With GFN1-xTB (tight binding), we obtain for ordered Sn0.6Si0.3Ge0.1 [Cm, monoclinic] an alloy formation enthalpy from the Imm2 parent compounds Sn3Si2 and Sn3Ge2 of -47.85 meV/atom.

With GFN1-xTB (tight binding), we obtain for Sn6SiGe3 [Imm2] an alloy formation enthalpy from the Imm2 parent compounds Sn3Si2 and Sn3Ge2 of -41.09 meV/atom.